DFT results

According to HSEsol, Al1 Ti2 in Pnma, #62 has a near-Fermi-level density of states (DOS, window half-width ≈ 0.4 eV) of 0.528 states/eV per atom.